Formula	Space group	Functional	3d-projected local density of states at the Fermi level per eV per titanium atom	3d-projected local density of states at the Fermi level per eV per vanadium atom	3p-projected local density of states at the Fermi level per eV per phosphorus atom
TiV2P	Cmcm	DFT-r2SCAN	0.51	0.71	0.031